Computed values

[r2SCAN+rVV10] isolated slab with 5 metal-atom layers built from bulk Fm-3m HfO2 in the (110) orientation, clean slab with symmetry constraints (remark: not checked against measurements; keeps its phase only while its symmetry is held): effective co-ordination number of cation layer 1, counting inwards from each face and averaging the two = 5.8, effective co-ordination number of cation layer 2, counting inwards from each face and averaging the two = 7.8, effective co-ordination number of cation layer 3, counting inwards from each face and averaging the two = 8.0
[r2SCAN+rVV10] a free-standing (-111) film of 3 cation layers cut from monoclinic (P21/c) ZrO2, bare (remark: not checked against measurements): effective co-ordination number of cation layer 1, counting inwards from each face and averaging the two = 5.8, effective co-ordination number of cation layer 2, counting inwards from each face and averaging the two = 6.8